First-principles data

ordered PdTeSe₀.₅S₀.₅(100) surface (P2₁, No. 4), 6.1 Å slab by GGA-PBEsol -> computed smallest direct gap 0.543 eV